Calculated properties

With r2SCAN+D3(BJ), we obtain for C14H8CuN6O2 in #2 (at p = 3 GPa) a calculated band gap of 1.0 eV.